Computed values

Crystal  System  Method  ⁶⁹Ga quadrupole coupling constant [MHz]  Electric field gradient asymmetry parameter  Spin-up minus spin-down electron count in the atom's Voronoi cell [electrons]  N<sub>s</sub>↑ − N<sub>s</sub>↓ in the atom's PAW sphere [electrons]  p contribution to the site's PAW-sphere spin magnetisation [electrons]
gallium nitride  Mn<sub>Ga</sub>-V<sub>N</sub> pair, charge +1, spin 2, about Cs symmetry, nucleus: Ga with 4 N at 1.94 to 1.98 Å, 3.25 Å from the atom with the most spin  DFT-HSE06  10.5  0.22  0.007  0.004  0.005